formula, symmetry, system, method, remark, result
CsCaMnCl6, "C2, monoclinic", -, PET-OMat-S (machine-learned potential), -, G_VRH 4.83 GPa; modulus of elasticity (Hill average) 12.83 GPa; Poisson's ratio (Hill) 0.328; longitudinal wave velocity of the polycrystalline aggregate 2.827 km/s; S-wave velocity of the polycrystalline material 1.430 km/s; Debye temperature (elastic) 146.7 K
(100)-oriented LaAuZn2In surface, "I-4m2, tetragonal", 4.4 Å film, AM05, doubtful: it includes the strain energy of another functional's geometry, surface formation energy 1.13 J/m²